According to LAK on r2SCAN geometries, a Zn atom (bonded to 3 O and 1 H; to 4 O without the defect; 1.72 Å from the defect) at an O vacancy holding two H (charge 0; as two H on metals; the missing O was bonded to 1 Ga and 3 Zn; nearest metals Zn at 2.0 Å, Zn at 2.1 Å, Ga at 2.6 Å, Zn at 2.8 Å and Zn at 3.3 Å) in amorphous In-Ga-Zn-O (In:Ga:Zn = 1:3:6) (remark: such values missed their lab check; a learned potential made the glass) has a zinc-67 quadrupolar coupling C_Q of -19.6 MHz. At the LAK on r2SCAN geometries level, a Zn atom (bonded to 4 O; 2.66 Å from the defect) at interstitial H (charge +1; as a hydroxyl; nearest metals Ga at 2.4 Å, Ga at 2.6 Å, Zn at 2.7 Å, Zn at 2.9 Å and In at 3.2 Å) in low-density a-InGaZnO$_4$ (ρ = 4.75 g/cm³) (remark: such values missed their lab check; a learned potential made the glass) shows a zinc-67 quadrupolar coupling C_Q of 32.0 MHz. At the HSE06 on r2SCAN geometries level, a Zn atom (bonded to 4 O; 2.23 Å from the defect) at interstitial H (charge +1; as a hydroxyl; nearest metals Zn at 2.2 Å, Zn at 2.3 Å, Zn at 2.4 Å, In at 2.8 Å and In at 2.9 Å) in amorphous In-Ga-Zn-O (In:Ga:Zn = 5:1:6) (remark: such values missed their lab check; a learned potential made the glass) shows a zinc-67 quadrupolar coupling C_Q of 17.0 MHz. According to HSE06 on r2SCAN geometries, a Zn atom (bonded to 5 O at 1.97 to 2.24 Å) in amorphous Ga-Zn oxide (Ga:Zn = 1:1) (defect-free, quenched sample 2) (remark: such values missed their lab check; a learned potential made the glass) has a zinc-67 quadrupolar coupling C_Q of 23.4 MHz. At the LAK on r2SCAN geometries level, a Zn atom (with a share of the trapped electrons; neighbours O at 1.92 and 1.94 Å; nearest metal Zn at 2.39 Å; 1.74 Å from the defect) at an O vacancy holding one H (charge -1; as H on metal; the missing O was bonded to 1 In and 3 Zn; nearest metals Zn at 1.5 Å, Zn at 1.7 Å, Zn at 1.8 Å, Zn at 2.6 Å and Zn at 2.9 Å) in amorphous In-Zn mixed oxide with a molar In-to-Zn ratio of 1:3 (remark: such values missed their lab check; a learned potential made the glass; metals trap two of the electrons, and in HSE06 such forms are almost never as stable as charge +1) shows a zinc-67 quadrupolar coupling C_Q of 45.0 MHz and a η$_Q$ of 0.26. According to r2SCAN with semicore states, a Zn atom (bonded to 4 O at 1.95 to 2.04 Å) in amorphous In-Ga-Zn oxide (In:Ga:Zn = 1:1:4) (defect-free, quenched sample 3) (remark: such values missed their lab check; a learned potential made the glass) has a zinc-67 quadrupolar coupling C_Q of -18.2 MHz. According to DFT-r2SCAN, a Zn atom (neighbours O at 1.93, 1.98, 2.00 and 2.02 Å; nearest metal In at 2.99 Å; 2.81 Å from the defect) at interstitial H (charge +1; as a hydroxyl; nearest metals Zn at 2.6 Å, In at 2.6 Å, In at 2.8 Å, Zn at 2.8 Å and Ga at 3.0 Å) in amorphous In-Ga-Zn-O (In:Ga:Zn = 1:1:2) (remark: such values missed their lab check; a learned potential made the glass) has a zinc-67 quadrupolar coupling C_Q of 27.3 MHz and a η$_Q$ of 0.30. At the DFT-r2SCAN level, a Zn atom (bonded to 4 O at 1.89 to 1.98 Å) in amorphous In-Zn mixed oxide with a molar In-to-Zn ratio of 1:1 (defect-free quenched configuration #2) (remark: such values missed their lab check; a learned potential made the glass) shows a zinc-67 quadrupolar coupling C_Q of -15.6 MHz and a η$_Q$ of 0.56.